{"compound": "formation of cyclo[CCCH₂CHCCHCH₂CH]* and H* from cyclo[CCCH₂CH₂CCHCH₂CH]* on the Ir(111) facet", "method": "r2SCAN+rVV10//rev-vdW-DF2", "remark": "not checked against measurements", "reaction energy relative to isolated adsorbed species, without coadsorbate interactions [eV]": 0.03}